Al(N(CH3)2)(CH3)2 adsorbed on Mo(110) / rev-vdW-DF2 (remark: this method missed its lab check on binding energies; some starts fell apart, so it may be short-lived) / harmonic free energy of adsorption at 10 Pa (200 °C) -0.99 eV / harmonic free energy of adsorption at 10 Pa (300 °C) -0.69 eV / harmonic free energy of adsorption at 10 Pa (400 °C) -0.39 eV
SiI2 on the Si/Ti-terminated C54 TiSi2(131) surface (a < b < c setting) / optB88-vdW//rev-vdW-DF2 (remark: the same calculation in rev-vdW-DF2 missed its lab check on binding energies; some starts fell apart, so it may be short-lived) / harmonic free energy of adsorption at 10 Pa (200 °C) -1.72 eV / harmonic free energy of adsorption at 10 Pa (300 °C) -1.45 eV / harmonic free energy of adsorption at 10 Pa (400 °C) -1.19 eV
CH3C(CH2)OH(ads) on Ru(10-11) / r2SCAN+rVV10//rev-vdW-DF2 (remark: the same calculation in rev-vdW-DF2 missed its lab check on binding energies) / harmonic free energy of adsorption at 10 Pa (200 °C) -0.71 eV / harmonic free energy of adsorption at 10 Pa (300 °C) -0.42 eV / harmonic free energy of adsorption at 10 Pa (400 °C) -0.14 eV